DFT results

trigonal Pt₂Al₃ (space group #164), [0001] axis strained uniaxially by +2.4% by DFT (PBEsol) -> lowest optical phonon at the zone centre (negative if imaginary) 107.9 cm⁻¹
cubic IrAu₇ (space group #225) by SevenNet-l3i5 (machine-learned potential) -> lowest optical phonon at the zone centre (negative if imaginary) 51.76 cm⁻¹
tetragonal ordered Zr₀.₅Ti₀.₅SiSe (space group #99) by DFT (PBEsol) -> lowest optical phonon at the zone centre (negative if imaginary) 126.5 cm⁻¹
Sn5Si3 (space group P-4m2) by MACE-MPA-0 (machine-learned potential) -> lowest optical phonon at the zone centre (negative if imaginary) 29.84 cm⁻¹